{"formula": "SiClF3* → SiClF2* + F* on Co/Si-terminated CoSi2(110)", "xc": "r2SCAN+rVV10//rev-vdW-DF2", "remark": "the same calculation in rev-vdW-DF2 missed its lab check; DFT didn't follow the whole path", "forward barrier Ea,fwd, referenced to the adsorbed reactant [eV]": 0.83, "apparent activation barrier, referenced to the gas-phase reactant [eV]": 0.46}